Simulation summary

When Ce2Te5 (Cmcm) is calculated with r2SCAN+rVV10, the electron occupation of the 5d subshell per cerium atom is 2.0, the electron occupation of the 4f subshell per cerium atom is 1.2, the occupied Ce 4f band centre relative to E_F is -0.56 eV, the electron occupation of the 5s subshell per tellurium atom is 1.8, the occupied Te 5s band centre relative to E_F is -11.24 eV and the electron occupation of the 5p subshell per tellurium atom is 4.2.

We ran r2SCAN meta-GGA on La2MgGa6 (P-3m1) and found that its real relative permittivity (n² − k²) at 633 nm is -3.9 and its ε_2 at 633 nm is 31.

We ran r2SCAN meta-GGA on Hf3ZnAl2 (P4/mmm) and found that its optical reflectivity R at 450 nm is 48 %, its optical reflectivity R at 550 nm is 49 %, its optical reflectivity R at 633 nm is 52 % and its optical reflectivity R at 650 nm is 52 %.

When AgAu8Ga6 (R-3) is calculated with r2SCAN meta-GGA, the ε_2 at 0.5 eV excluding the intraband (Drude) term is 81, the ε_2 at 0.75 eV excluding the intraband (Drude) term is 55, the ε_2 at 1 eV excluding the intraband (Drude) term is 43, the ε_2 at 1.25 eV excluding the intraband (Drude) term is 38, the ε_2 at 1.5 eV excluding the intraband (Drude) term is 30 and the ε_2 at 2 eV excluding the intraband (Drude) term is 14.